NaCaLuH6 [P-6]
functional: PBEsol+D3(BJ)
calculated band gap: 2.98 eV

half-Heusler ZrNiGe
functional: GW (G₀W₀@HSE06)
calculated band gap: 1.41 eV